Calculated properties

crystal	symmetry	case	theory	remark	bulk-normalized conductivity (CRTA, same τ as bulk)
rhodium silicide (RhSi)	Pnma, #62	freestanding 0.31-nm-thick (010)-oriented thin film, 2 atomic layers, 300 K, current along [100]	r²SCAN	not checked against measurements; very sensitive to the Fermi level	5.72
tungsten (W)	Im-3m, #229	freestanding 0.46-nm-thick (111)-oriented thin film, 5 atomic layers, 300 K, current along [10-1]	PBEsol + non-self-consistent spin-orbit coupling on rescaled r2SCAN geometries	not checked against measurements; very sensitive to the Fermi level	0.0634